DFT (r2SCAN) run on Y3Mg3PdCuGa [P-6] finished: V_zz(Y) = 4.10 ×10²¹ V/m², electric field gradient asymmetry η at the yttrium nucleus = 0.10, V_zz(Mg) = 0.09 ×10²¹ V/m², electric field gradient asymmetry η at the magnesium nucleus = 0.51, magnitude of C_Q(Mg) = 0.443 MHz, highest pure quadrupole resonance frequency of magnesium = 0.127 MHz
DFT (r2SCAN) run on LiAgSe [Fddd, No. 70] finished: density of states effective mass for electrons = 0.31 m₀, conduction-band effective DOS at 300 K = 4.4e+18 cm⁻³, energy difference between the first and second conduction bands = 0.10 eV, hole effective mass = 0.62 m₀, DOS effective mass m*_DOS (holes) = 1.4 m₀, VB effective density of states at 300 K = 4.2e+19 cm⁻³
DFT (r2SCAN) run on Ca2MnPd3Ge4 [P-4m2, No. 115] finished: Mn local moment = 3.71 μB
DFT (r2SCAN) run on PdAlCrO6 [P42nm, No. 102] finished: O 2p orbital occupancy per atom = 4.9, VBM-referenced center of mass of the occupied O 2p partial DOS = -3.42 eV
r²SCAN+rVV10 run on K2Na2ThSe4 [C2/m, No. 12] finished: electron effective mass along the b axis = 0.52 m₀, m_e* along a = 1.4 m₀
r²SCAN+rVV10 shifted to the HSE06 gap run on Ca3BiTe [Cmce, No. 64] finished: static refractive index n(0) = 3.21, high-frequency dielectric constant = 10.3, RI at 589 nm = 3.34, long-wavelength birefringence = 0.060, birefringence value (Δn) at λ = 589 nm = 0.524, energy at which direct absorption first reaches 1 per micrometre = 0.92 eV
r²SCAN+rVV10 run on C20H15N3O [P-1, No. 2] finished: mean net atomic charge of C from Bader analysis = 0.14 e, mean net atomic charge of H from Bader analysis = 0.09 e, mean net atomic charge of O from Bader analysis = -1.24 e, mean net atomic charge of N from Bader analysis = -1.00 e
DFT (r2SCAN) run on YRuSn2 [Cmcm, No. 63] finished: reflectivity (450 nm) = 48 %, reflectivity (550 nm) = 46 %, reflectivity (633 nm) = 47 %, reflectivity (650 nm) = 48 %